Within rev-vdW-DF2, SiBr2I2* → SiBr2I* + I* on the Si-terminated tetragonal MoSi2(112) surface is found to have a length of the breaking Si-I bond in the transition state of 4.83 angstrom, a ν_imag of the transition state (magnitude, slab frozen) of 21 cm⁻¹, a q_ads(TS), net Bader charge of -0.89 e and a ΔZPE‡ (forward) of 0.00 eV.